First-principles data

Within MACE-MPA-0 (machine-learned potential), tetragonal Pd2AuCu3 [P4/mmm] is found to have a volume of 14.2 A^3/atom. Within r2SCAN meta-GGA, rhombohedral Au3SbSeTe3 [R3m] is found to have a volume of 27.1 A^3/atom.